When a surface Mo atom (bonded to 10 Mo, and to O of the adsorbate; level with the adsorbate-free surface's top heavy atom) beside intact adsorbed MoO2Cl2 on bare Mo(110) (coverage 0.89 per nm²) is calculated with r²SCAN+rVV10 (remark: partly dissociated, with a bond stretched by over 18%; at best metastable, as a reacted form is lower), the shortest bond length Mo-Mo is 2.63 Å, the longest bond length Mo-Mo is 3.19 Å and the bond length Mo-O (to the adsorbate) is 2.09 Å.